DFT results

La2AgSi2 [C2/m], (010) surface, 4.4 Å film by PBEsol => mean distance to the nearest neighbour 2.620 Å, distance between the film's outermost nuclei 2.847 Å, shortest distance between two atoms 2.345 Å
hexagonal BaHfAu2Ga2 [P-6m2, #187], (11-20)-oriented surface, 8.9 Å thick film by r2SCAN => mean distance to the nearest neighbour 2.764 Å, distance between the film's outermost nuclei 7.376 Å, shortest distance between two atoms 2.519 Å
tetragonal EuAu2Ge2 [I4/mmm, #139], (100)-oriented surface, 4.4 Å thick film by PBEsol => mean distance to the nearest neighbour 2.684 Å, distance between the film's outermost nuclei 2.545 Å, shortest distance between two atoms 2.563 Å
orthorhombic FrLi2As [Pmmn, #59], (010)-oriented surface, 14.1 Å thick film by HSE06 => mean distance to the nearest neighbour 2.801 Å, distance between the film's outermost nuclei 12.89 Å, shortest distance between two atoms 2.511 Å
NaAlSe2 [C2/m], (001) surface, 11.3 Å film by HSE06 => mean distance to the nearest neighbour 2.457 Å, distance between the film's outermost nuclei 10.20 Å, shortest distance between two atoms 2.219 Å
trigonal CsScMnBr6 [P312, #149], (11-20)-oriented surface, 3.4 Å thick film by HSE06 => mean distance to the nearest neighbour 2.587 Å, distance between the film's outermost nuclei 3.567 Å, shortest distance between two atoms 2.432 Å
orthorhombic Zr2Co2Sn [Cmmm, #65], (100)-oriented surface, 7.7 Å thick film by r2SCAN => mean distance to the nearest neighbour 2.526 Å, distance between the film's outermost nuclei 6.160 Å, shortest distance between two atoms 2.458 Å
IrRhZnSi [F-43m], (110) surface, 8.4 Å film by r2SCAN => mean distance to the nearest neighbour 2.492 Å, distance between the film's outermost nuclei 7.107 Å, shortest distance between two atoms 2.421 Å
monoclinic PtPd6Au2 [C2/m, #12], (100)-oriented surface, 8.3 Å thick film by r2SCAN => mean distance to the nearest neighbour 2.716 Å, distance between the film's outermost nuclei 7.044 Å, shortest distance between two atoms 2.678 Å
rhombohedral MgYPd4Sn2 [R-3m, #166], (10-10)-oriented surface, 5.3 Å thick film by r2SCAN => mean distance to the nearest neighbour 2.688 Å, distance between the film's outermost nuclei 3.794 Å, shortest distance between two atoms 2.619 Å
hexagonal PbS [P6_3/mmc, #194], (11-20)-oriented surface, 10.2 Å thick film by PBEsol => mean distance to the nearest neighbour 2.841 Å, distance between the film's outermost nuclei 7.846 Å, shortest distance between two atoms 2.798 Å
monoclinic SrTlO2Br [P2_1/m, #11], (010)-oriented surface, 8.7 Å thick film by HSE06 => mean distance to the nearest neighbour 2.285 Å, distance between the film's outermost nuclei 7.244 Å, shortest distance between two atoms 1.970 Å
orthorhombic Cd3ZnS2Se2 [Amm2, #38], (010)-oriented surface, 10.5 Å thick film by PBEsol => mean distance to the nearest neighbour 2.451 Å, distance between the film's outermost nuclei 10.28 Å, shortest distance between two atoms 2.384 Å
rhombohedral Ta3CSe3 [R-3, #148], two-dimensional structure, 2-layer slab by r2SCAN+D3(BJ) => mean distance to the nearest neighbour 2.344 Å, height between the outermost atoms 14.99 Å, mean spacing of the layers 9.085 Å
CdZn2O3 [Cc], (010) surface, 15.1 Å film by HSE06 => mean distance to the nearest neighbour 1.980 Å, distance between the film's outermost nuclei 13.42 Å, shortest distance between two atoms 1.856 Å
cubic LaYAg2 [Fm-3m, #225], (110)-oriented surface, 5.2 Å thick film by r2SCAN => mean distance to the nearest neighbour 2.967 Å, distance between the film's outermost nuclei 3.182 Å, shortest distance between two atoms 2.930 Å
Zr2TiS3Se3 [Cm], sheet, 1 layer by HSE06+D3 => mean distance to the nearest neighbour 2.519 Å, height between the outermost atoms 3.241 Å, lattice constant a 3.640 Å, lattice constant b 18.88 Å
orthorhombic CaLa2Zn [Immm, #71], (010)-oriented surface, 10.8 Å thick film by r2SCAN => mean distance to the nearest neighbour 3.137 Å, distance between the film's outermost nuclei 8.700 Å, shortest distance between two atoms 3.046 Å
rhombohedral V2CGe [R3m, #160], (11-20)-oriented surface, 7.4 Å thick film by r2SCAN => mean distance to the nearest neighbour 2.101 Å, distance between the film's outermost nuclei 5.943 Å, shortest distance between two atoms 1.905 Å
CsVMo2O8 [P-3m1], (10-10) surface, 14.7 Å film by r2SCAN => mean distance to the nearest neighbour 1.851 Å, distance between the film's outermost nuclei 12.87 Å, shortest distance between two atoms 1.591 Å
orthorhombic Ti2AlO5 [Cmcm, #63], (001)-oriented surface, 9.7 Å thick film by r2SCAN => mean distance to the nearest neighbour 1.844 Å, distance between the film's outermost nuclei 7.634 Å, shortest distance between two atoms 1.717 Å
monoclinic CuSbS2 [C2/c, #15], (001)-oriented surface, 8.0 Å thick film by PBEsol => mean distance to the nearest neighbour 2.312 Å, distance between the film's outermost nuclei 5.331 Å, shortest distance between two atoms 2.219 Å
orthorhombic Pt5NiGeSi2 [Amm2, #38], (010)-oriented surface, 11.5 Å thick film by r2SCAN => mean distance to the nearest neighbour 2.369 Å, distance between the film's outermost nuclei 9.764 Å, shortest distance between two atoms 2.285 Å
C [P6/mmm], sheet, 4 layers by r2SCAN+rVV10 => mean distance to the nearest neighbour 1.419 Å, height between the outermost atoms 10.70 Å, mean spacing of the layers 3.568 Å
Li3SmBi2 [P-3m1], (11-20) surface, 4.7 Å film by PBEsol => mean distance to the nearest neighbour 2.880 Å, distance between the film's outermost nuclei 3.015 Å, shortest distance between two atoms 2.816 Å
Fe2Pt4Ni3 [C2/m], (100) surface, 7.8 Å film by r2SCAN => mean distance to the nearest neighbour 2.499 Å, distance between the film's outermost nuclei 6.311 Å, shortest distance between two atoms 2.419 Å
tetragonal RhCoP [P4/nmm, #129], (100)-oriented surface, 8.8 Å thick film by r2SCAN => mean distance to the nearest neighbour 2.211 Å, distance between the film's outermost nuclei 7.010 Å, shortest distance between two atoms 2.165 Å
YbPb [P4/mmm], (110) surface, 7.5 Å film by r2SCAN => mean distance to the nearest neighbour 3.366 Å, distance between the film's outermost nuclei 5.143 Å, shortest distance between two atoms 3.366 Å
monoclinic Ba2Au6AgZn [C2/m, #12], (010)-oriented surface, 6.9 Å thick film by PBEsol => mean distance to the nearest neighbour 2.670 Å, distance between the film's outermost nuclei 6.332 Å, shortest distance between two atoms 2.500 Å
monoclinic Ti4Ta2C5 [C2/m, #12], (110)-oriented surface, 4.4 Å thick film by r2SCAN => mean distance to the nearest neighbour 2.039 Å, distance between the film's outermost nuclei 3.414 Å, shortest distance between two atoms 2.001 Å
orthorhombic Hf2Zn2Ga [Cmmm, #65], (110)-oriented surface, 8.0 Å thick film by r2SCAN => mean distance to the nearest neighbour 2.658 Å, distance between the film's outermost nuclei 6.649 Å, shortest distance between two atoms 2.393 Å
Ti2Rh [I4/mmm], (110) surface, 6.4 Å film by r2SCAN => mean distance to the nearest neighbour 2.589 Å, distance between the film's outermost nuclei 4.280 Å, shortest distance between two atoms 2.579 Å